r2SCAN predicts that triclinic Cs4Cu2PdS6 (space group P-1) has a ΔH_f of -0.84 eV/atom.
r2SCAN+rVV10 predicts that K3BN2 (space group R-3m) has a ΔH_f of -0.59 eV/atom.
r2SCAN+rVV10 gives tetragonal Sr3SnCl8 (space group I4/mmm) a ΔH_f of -2.48 eV/atom.
r2SCAN gives tetragonal LuCo2B2C (space group I4/mmm) a ΔH_f of -0.42 eV/atom.